Simulation summary

ZnTe:N (F-43m, N_N = 2.8×10²⁰ cm⁻³, 1.56% of Te sites), periodic array of neutral dopants, at the undoped r2SCAN+rVV10 lattice, site symmetry -43m by r2SCAN meta-GGA (remark: not checked against measurements) → interatomic distance from N averaged over its first nearest neighbors (1NN) 1.983 Å, displacement of the N atom from its ideal lattice site 0.00 Å, mean bond distance between the atom to be replaced and its first neighbours in the perfect host crystal 2.633 Å